DFT results

[HSE06] Si-I, Pt–Se defect pair (PtSi–SeSi): pair binding energy (positive = bound) for p-type limit, EF = Ev = 0.64 eV, pair binding energy (positive = bound) for EF = Ev + Eg/2 = 1.31 eV, pair binding energy (positive = bound) for n-type limit, EF = Ec = 1.21 eV, pair binding energy (positive = bound) for neutral defects = 1.51 eV
[r2SCAN] Cu2Cd0.5Zn0.5GeS4 [Pmn21], random alloy: ΔH_mix = 2.4 meV atom⁻¹, ΔH_mix/[x(1 − x)] = 0.077 eV per shared site, density ρ = 4.52 g cm⁻³, relative volume deviation from Vegard's law = 0.0 %
[r2SCAN with HSE06 band edges] wurtzite ZnSe [P63mc], Se on Zn's site, in the growth that favours it most: defect formation energy ΔHD,q (q = +2, EF = EV) = 1.02 eV, defect formation energy ΔHD,q (q = +1, EF = EV) = 1.18 eV, defect formation energy ΔHD,q (q = 0, EF = EV) = 1.75 eV, defect formation energy ΔHD,q (q = -1, EF = EV) = 3.57 eV, defect formation energy ΔHD,q (q = -2, EF = EV) = 5.42 eV
[r2SCAN+rVV10] Sc2GeTe4 [C2/m], neutral Sc vacancy, Sc-rich: formation energy = 4.45 eV
[r2SCAN with HSE06 band edges] ZnAl2O4 spinel [Fd-3m], Al on Zn's site: ε(+/0) − Ev = 5.92 eV, Ec − ε(+/0) = 0.07 eV
[r2SCAN with HSE06 band edges] K2SrP4O12 [I-4], Li on Sr's site (remark: further charges may be stable): emission bandwidth at 300 K for electron capture by a center of charge 0 = 0.92 eV
[r2SCAN] silver subfluoride (Ag2F), (01-11) facet, Ag2F termination above Ag2F: surface energy σ = 0.61 J/m^2
[r2SCAN+rVV10] Sn(Se0.7405Te0.2595)2 [P-3m1], random substitutional alloy: mean Sn–Se NN distance = 2.73 angstrom, mean Sn–Te NN distance = 2.91 angstrom